Simulation summary

[PBE+D3(BJ)] Pb2Mg4I11Br (space group Pm): energy of mixing ΔE_mix (reference states: PbMg2I6 and PbMg2Br6, both in space group R3m) = 1.709 meV/atom